a-InGaZnO (In:Ga:Zn = 1:1:2), O atom (bonded to 1 In and 2 Zn; 3.20 Å from the defect) at interstitial H (charge -1; as a hydroxyl; nearest metals Zn at 2.3 Å, In at 2.5 Å, In at 2.8 Å, Zn at 2.8 Å and Ga at 3.1 Å); r2SCAN (remark: not checked against measurements; a learned potential made the glass; it may ionize in a larger cell; metals trap two of the electrons, and in HSE06 such forms are almost never as stable as charge +1; includes a lasting rearrangement of the glass; without the cell's charged background, about 0.2 eV higher per unit of positive charge; with the core hole its sign may differ); initial-state contribution to the O 1s binding energy shift from the average over O atoms in the defect-free film -0.40 eV; initial-state contribution to the O 1s binding energy shift, referenced to the same atom with no defect present -0.19 eV
gas-phase dissociation Se(tBu)Cl⁻ → Se(tBu)⁻ + Cl; ωB97M-V//ωB97X-D3(BJ) (remark: not checked against measurements); energy of dissociation at 0 K 2.34 eV
β1-NiZn (P4/mmm); TASK (remark: not checked against measurements); resistivity–mean free path product for transport along a, constant-λ approximation 13.4 ×10⁻¹⁶ Ω m²; product of bulk resistivity and electron mean free path for current along c, with constant mean free path 6.30 ×10⁻¹⁶ Ω m²; directionally averaged resistivity–mean free path product, constant-λ approximation 9.76 ×10⁻¹⁶ Ω m²
rutile-phase TiO2 with 1 substitutional Sn on the Ti sublattice per 8-formula-unit supercell, (110) film at +2% biaxial strain, space group Cm, the ideal rutile cell's axes a ≤ b, single domain at 0 K and fixed strain; r2SCAN+rVV10 with PBEsol's Born charges and ε∞ (remark: this method missed its lab check; the cell is polar, so this may be a frozen ferroelectric's response; undoped rutile TiO2 comes out much too soft); effective dielectric constant perpendicular to the film plane over a ±1 MV/cm field range 91.0; out-of-plane induced polarization at 1 MV/cm 7.97 μC cm⁻²; energy density ∫E dP on charging to 1 MV/cm along the surface normal 3.92 J/cm³
wurtzite ZnO (P63mc), Y on Zn's site, charge +1; r2SCAN; average net Bader charge of 3 oxygen atoms at a distance of 2.1 Å from the defect centre -1.32 e; Bader effective charge of an individual O atom at a distance of 2.2 Å from the defect center -1.32 e; Bader effective charge of an individual O atom at a distance of 3.0 Å from the defect center -1.30 e; average net Bader charge of 3 zinc atoms at a distance of 3.2 Å from the defect centre 1.27 e; average net Bader charge of 6 zinc atoms at a distance of 3.3 Å from the defect centre 1.27 e; average net Bader charge of 2 zinc atoms at a distance of 3.4 Å from the defect centre 1.27 e
β-Si3N4(0001) with 6.0 NH2 and 6.0 NH per nm², reaction N-SiH2Cl* + NH2 → N-SiHCl* + NH3 (hydrogen abstraction by a radical; following N-H* + SiH2Cl2 → N-SiH2Cl* + HCl; the grafted Si is bonded to one NH of the surface), 1.50 nm² cell; transition-state theory on RPBE//r2SCAN+rVV10 (remark: not checked against measurements); decadic logarithm of the rate of passage over the barrier (s⁻¹ per empty site) starting from gas at 1 Torr and 100 °C 2.6; decadic logarithm of the rate of passage over the barrier (s⁻¹ per empty site) starting from gas at 1 Torr and 200 °C 2.7; decadic logarithm of the rate of passage over the barrier (s⁻¹ per empty site) starting from gas at 1 Torr and 300 °C 2.9; decadic logarithm of the rate of passage over the barrier (s⁻¹ per empty site) starting from gas at 1 Torr and 400 °C 3.0
InGaZnO4 in the amorphous state, O atom (bonded to 1 In and 2 Ga; 3.89 Å from the defect) at interstitial H (charge +1; as a hydroxyl; nearest metals Ga at 2.4 Å, Zn at 2.4 Å, Zn at 2.5 Å, Zn at 2.8 Å and Ga at 2.9 Å); r2SCAN (remark: such values missed their lab check; a learned potential made the glass); C_Q(¹⁷O) -3.99 MHz; EFG asymmetry parameter η 0.42
gas-phase dissociative ionization e⁻ + Ir(C5Me5)(CO) → Ir(C5Me5)⁺ + CO + 2 e⁻; ωB97M-V//ωB97X-D3(BJ) (remark: not checked against measurements; a ground state's spin is unsure); 0 K thermochemical limit for the reaction 8.44 eV
an isolated pair of neutral Br and Sn atoms, lowest electronic state found, relative to the separate atoms; scalar-relativistic r2SCAN (remark: not checked against measurements); interaction potential at an internuclear distance of 0.7 Å 870.8 eV; interaction potential at an internuclear distance of 0.8 Å 531.9 eV; interaction potential at an internuclear distance of 0.9 Å 325.6 eV; interaction potential at an internuclear distance of 1 Å 204.1 eV; interaction potential at an internuclear distance of 1.1 Å 131.6 eV; interaction potential at an internuclear distance of 1.2 Å 86.67 eV
uncovered (0001) face of cobalt, surface Co atom (bonded to 9 Co; level with the surface's top heavy atom; one of 16 alike); RPBE ΔSCF on r2SCAN+rVV10 geometries (remark: about the mean of a spin-split line); Co 2p3/2 BE shift from the substrate signal -0.15 eV
gaseous ethyldimethylamine (NEtMe2), C atom (bonded to 3 H and N; one of 2 alike), isolated molecule; r2SCAN on r2SCAN+rVV10 geometries; ground-state q_Bader(C) 0.39 e; Bader atomic charge q(C) in the core-hole final state, hole charge counted -0.77 e
surface decomposition of HCHO* to HCO* + H* on the Si termination of TaSi2(10-12); optB88-vdW//rev-vdW-DF2 (remark: not checked against measurements; the surface itself rearranges); reaction energy relative to isolated adsorbed species, without coadsorbate interactions 0.50 eV
H-terminated Si(001)-(2×1), reaction BCl3(g) + H* → BCl2* + HCl(g) (exchange with a surface group; the two bonds swap partners) at a surface Si atom, 2.36 nm² cell; ωB97M-V//r2SCAN+rVV10 (remark: not checked against measurements); activation energy from the adsorbed state 1.74 eV; ETS − E(separated reactants) 1.42 eV; backward barrier from the adsorbed products 1.07 eV; overall reaction barrier, maximum energy rise from any state to a subsequent state, including product desorption 1.74 eV
corundum (Al2O3), interstitial fluorine atom (F_i); HSE06 (remark: a lower state may be missing; this method missed its lab check); lowest stable net charge -1 e
tetragonal (P42/nmc) Hf0.5Zr0.5O2 doped with Mg on 3.12% of the cation sites, with compensating vacancies on 1.56% and uncompensated vacancies on 3.12% of the O sites, stress-free, one quasi-random Zr16Hf15MgO61 cell; PBEsol (remark: not checked against measurements; the tetragonal cell is distorted, and is tetragonal only on average; the cell is held, and may deform if free); ⟨ε∞⟩ 5.95
the gas-phase dissociative ionization e⁻ + RhF2(OH) → RhF(OH)⁺ + F + 2 e⁻; PBE0-D3(BJ)//ωB97X-D3(BJ) (remark: not checked against measurements); 0 K thermochemical limit for the reaction 12.78 eV